Calculated properties

1. the gas-phase reaction AlMe2(NMe2) → AlMe(NMe2) + Me: r2SCAN-D4//PBE0-D3(BJ) (remark: not checked against measurements) BDE at 298 K 322.0 kJ mol⁻¹
2. gas-phase reaction In(acac) → In + acac, acac: acetylacetonato: PBE0-D3(BJ) (remark: not checked against measurements; spin-orbit coupling is treated only roughly) BDE at 298 K 366.9 kJ mol⁻¹, entropy of reaction at 298 K and 1 bar 141 J/(mol K)
3. gas-phase reaction InMe2(NEtMe) → InMe2 + NEtMe: r2SCAN-D4//PBE0-D3(BJ) (remark: not checked against measurements) BDE at 298 K 235.4 kJ mol⁻¹
4. gas-phase reaction BaEt2 → BaEt + Et: r2SCAN-D4//PBE0-D3(BJ) (remark: not checked against measurements) BDE at 298 K 166.9 kJ mol⁻¹
5. gas-phase reaction PdMe2(PMe3)2 → PdMe2(PMe3) + PMe3: PBE0-D3(BJ) (remark: not checked against measurements) BDE at 298 K 146.2 kJ mol⁻¹, entropy of reaction at 298 K and 1 bar 201 J/(mol K)
6. gas-phase reaction Ru(acac)3 → Ru(acac)2 + acac, acac: acetylacetonato: ωB97M(2)//PBE0-D3(BJ) (remark: not checked against measurements) BDE at 298 K 340.5 kJ mol⁻¹
7. the gas-phase reaction Mg(acac)2(C2H4) → Mg(acac)2 + C2H4, acac: acetylacetonato: ωB97M-V//PBE0-D3(BJ) (remark: not checked against measurements; a ligand is only loosely held) BDE at 298 K 13.4 kJ mol⁻¹, Gibbs energy change on reaction at 298 K and 1 bar -22 kJ mol⁻¹, Gibbs energy change on reaction at 500 K and 1 bar -49 kJ mol⁻¹, Gibbs energy change on reaction at 700 K and 1 bar -76 kJ mol⁻¹
8. the gas-phase reaction Zr(OMe)4 → Zr(OMe)3 + OMe: r2SCAN-D4//PBE0-D3(BJ) (remark: not checked against measurements) BDE at 298 K 442.7 kJ mol⁻¹
9. gas-phase reaction InH2(NEt2) → InH(NEt2) + H: CCSD(T)//PBE0-D3(BJ) (remark: not checked against measurements) BDE at 298 K 301.5 kJ mol⁻¹
10. the gas-phase reaction Os(PF3)3 → Os(PF3)2 + PF3: ωB97M(2)//PBE0-D3(BJ) (remark: this method missed its lab check; a ground state's spin is unsure) BDE at 298 K 203.7 kJ mol⁻¹
11. the gas-phase reaction SnH2I2 → SnH2I + I: ωB97M(2)//PBE0-D3(BJ) BDE at 298 K 262.6 kJ mol⁻¹
12. gas-phase reaction WOF4(NH2Me) → WOF4 + MeNH2: ωB97M-V//PBE0-D3(BJ) (remark: this method missed its lab check) BDE at 298 K 116.1 kJ mol⁻¹, Gibbs energy change on reaction at 298 K and 1 bar 70 kJ mol⁻¹, Gibbs energy change on reaction at 500 K and 1 bar 38 kJ mol⁻¹, Gibbs energy change on reaction at 700 K and 1 bar 8 kJ mol⁻¹
13. gas-phase reaction CoCp(CO)(PH3) → CoCp(PH3) + CO: ωB97M(2)//PBE0-D3(BJ) (remark: this method missed its lab check; far from the other functionals) BDE at 298 K 305.9 kJ mol⁻¹
14. gas-phase reaction Cu(hfac)(NMe3) → Cu(hfac) + NMe3, hfac: hexafluoroacetylacetonato: ωB97M-V//PBE0-D3(BJ) (remark: this method missed its lab check) BDE at 298 K 142.8 kJ mol⁻¹, Gibbs energy change on reaction at 298 K and 1 bar 95 kJ mol⁻¹, Gibbs energy change on reaction at 500 K and 1 bar 59 kJ mol⁻¹, Gibbs energy change on reaction at 700 K and 1 bar 24 kJ mol⁻¹
15. gas-phase reaction BI → B + I: CCSD(T)//PBE0-D3(BJ) (remark: not checked against measurements) BDE at 298 K 327.2 kJ mol⁻¹
16. the gas-phase reaction La(iPr)3 → La(iPr)2 + iPr: ωB97M(2)//PBE0-D3(BJ) (remark: not checked against measurements) BDE at 298 K 247.1 kJ mol⁻¹